First-principles data

* Ni(111) slab, initially bare, with S surface coverage of 14.4 atoms per square nanometre, in-plane supercell area: 0.62 nm2: r2SCAN+rVV10 (remark: a rebuilt layer, which a real surface needn't reach; from a provisional projection) mean ICOHP per S-Ni bond, added S with 5 Ni neighbors -2.11 eV, mean S-Ni bond order (ICOBI) for added S bonded to 5 Ni 0.31